Compound	Case	Theory	Remark	(+1/-1) CTL below the CBM [eV]
single Cl-for-O substitution in a low-density model of amorphous InGaZnO4 at 5.53 g/cm³	site-averaged value	DFT-HSE06	a learned potential made the glass; not checked against measurements; some of its traps are shallow in r2SCAN, and may ionise in a larger cell	-0.35